Computed values

[RPBE ΔSCF on r²SCAN+rVV10 geometries] adsorbate-free Mo(110), C atom (in C6H13S; bonded to 3 H and C) of reacted HexSH (split into C6H13S (on Mo) and H (on Mo)), at a coverage of 0.89/nm² (remark: its lab check passed, but had no case like this; other products may be lower): C 1s core-level binding energy (CLBE, Fermi-level reference, aligned to one measured peak) = 284.75 eV
[r²SCAN ΔSCF on r²SCAN+rVV10 geometries] α-cristobalite SiO2(101) surface with 4.9 single silanol groups per nm², C atom (in C6H17HfN2; bonded to 2 H, N and C; one of 2 alike) of the adsorbed product of the step O-Hf(NEtMe)3* + H2 → O-HfH(NEtMe)2* + HNEtMe (earlier: Hf(NEtMe)4 binds at O-H and loses NEtMe as HNEtMe), at a coverage of 0.61/nm² (remark: its lab check passed, but had no case like this; the product may have lower forms): C 1s BE (vs. E_vac of the adsorbate-free surface, one-point calibration to experiment) = 290.60 eV
[PBEsol ΔSCF on r²SCAN+rVV10 geometries] hydroxylated monoclinic HfO2(-111) surface (2.3 terminal OH/nm², 2.3 bridging OH/nm²), C atom (bonded to 2 H, O and C) of intact adsorbed EtOH, at a coverage of 0.76/nm² (remark: its lab check passed, but had no case like this): C 1s BE (vs. E_vac of the adsorbate-free surface, one-point calibration to experiment) = 291.45 eV
[RPBE ΔSCF on r²SCAN+rVV10 geometries] adsorbate-free Al(111), C atom (in C8H10O2Ru; bonded to 2 H, C and Ru; one of 2 alike) of the adsorbed product of the step Ru(dmbd)(CO)3 → Ru(dmbd)(CO)2* + CO* (dmbd = 2,3-dimethylbutadiene), at a coverage of 0.91/nm² (remark: its lab check passed, but had no case like this; the product may have lower forms): C 1s core-level binding energy (CLBE, Fermi-level reference, aligned to one measured peak) = 284.20 eV
[r²SCAN ΔSCF on r²SCAN+rVV10 geometries] adsorbate-free Ru(0001), C atom (in C5O5W; bonded to O and W, and to 3 Ru of the surface) of reacted W(CO)6 (split into C5O5W (on Ru) and CO (on Ru)), at a coverage of 0.99/nm² (remark: its lab check passed, but had no case like this; other products may be lower): C 1s core-level binding energy (CLBE, Fermi-level reference, aligned to one measured peak) = 285.04 eV
[RPBE ΔSCF on r²SCAN+rVV10 geometries] adsorbate-free W(110), C atom (bonded to O and Mo, and to 3 W of the surface; one of 3 alike) of intact adsorbed Mo(CO)6, at a coverage of 0.88/nm² (remark: its lab check passed, but had no case like this; at best metastable, as a reacted form is lower): C 1s core-level binding energy (CLBE, Fermi-level reference, aligned to one measured peak) = 284.58 eV
[HSE06 ΔSCF on r²SCAN+rVV10 geometries] bare β-Si3N4(0001), C atom (in C9H24HfN3; bonded to 3 H, C and Hf) of the adsorbed product of the step Hf(NEtMe)4 → Hf(NEtMe)3* + NEtMe*, coverage 0.67 per nm² (remark: its lab check passed, but had no case like this; the surface is metastable, as it has a lower form; the product may have lower forms): C 1s BE (vs. E_vac of the adsorbate-free surface, one-point calibration to experiment) = 291.68 eV
[PBEsol ΔSCF on r²SCAN+rVV10 geometries] Si(100)-(2×1) with the dangling bond of every dimer atom saturated by one H, C atom (in C11H21O2; bonded to 4 C; one of 2 alike) of reacted 2,2,6,6-tetramethyl-3,5-heptanedione (enol) (turned into C11H21O2 (with H from the slab, on Si)), at a coverage of 0.42/nm² (remark: its lab check passed, but had no case like this; other products may be lower): C 1s BE (vs. E_vac of the adsorbate-free surface, one-point calibration to experiment) = 289.64 eV
[r²SCAN ΔSCF on r²SCAN+rVV10 geometries] bare RuAl(110), C atom (bonded to H, 2 C and Ru; C-C 1.42 to 1.43 Å, C-Ru 2.22 Å; one of 3 alike) of intact adsorbed Ru(EtCp)2, coverage 1.00 per nm² (remark: its lab check passed, but had no case like this; partly dissociated, with a bond stretched by over 18%; at best metastable, as a reacted form is lower; a charge-transfer final state, so the main line may lie higher): C 1s core-level binding energy (CLBE, Fermi-level reference, aligned to one measured peak) = 284.86 eV
[r²SCAN ΔSCF on r²SCAN+rVV10 geometries] clean AlN(10-10), C atom (bonded to H and 2 C; one of 3 alike) of intact adsorbed RuCp2, at a coverage of 1.08/nm² (remark: its lab check passed, but had no case like this; partly dissociated, with a bond stretched by over 18%): C 1s BE (vs. E_vac of the adsorbate-free surface, one-point calibration to experiment) = 289.63 eV
[HSE06 ΔSCF on r²SCAN+rVV10 geometries] am-InGaZnO4 with a surface OH concentration of 6.9 per nm², C atom (bonded to 3 H and Al; one of 2 alike) of intact adsorbed AlMe2(OiPr), at a coverage of 0.86/nm² (remark: its lab check passed, but had no case like this; one small patch, and a learned potential made the glass; the surface is metastable, as it has a lower form; a bond of the surface opens): C 1s BE (vs. E_vac of the adsorbate-free surface, one-point calibration to experiment) = 288.11 eV
[PBEsol ΔSCF on r²SCAN+rVV10 geometries] clean TiN(100), C atom (bonded to 3 H and C) of intact adsorbed EtOH, at a coverage of 0.86/nm² (remark: its lab check passed, but had no case like this; the hole is probably overscreened in this small cell): C 1s core-level binding energy (CLBE, Fermi-level reference, aligned to one measured peak) = 286.28 eV